Simulation summary

MACE-MPA-0 (machine-learned potential) run on Zn2SSe (P-4m2) finished: volume = 21.9 Å³ per atom
DFT (PBE) run on rhombohedral zinc tin nitride (ZnSnN2) (#160) finished: density = 6.255 g/cm³, mean distance to the nearest neighbour = 2.065 Å, lattice constant a = 3.425 Å, lattice constant c = 16.63 Å, mean distance from the Sn site to its 4 nearest neighbours = 2.115 Å
rVV10 run on hexagonal close-packed aluminum, biaxially strained by +1% in the (0001) plane, cell otherwise fixed finished: lowest optical phonon at the zone centre (negative if imaginary) = 137.4 cm⁻¹
rSCAN run on orthorhombic Hf2PbBaO6 (#38) finished: hole mass (harmonic mean over directions) = 1.630 m_e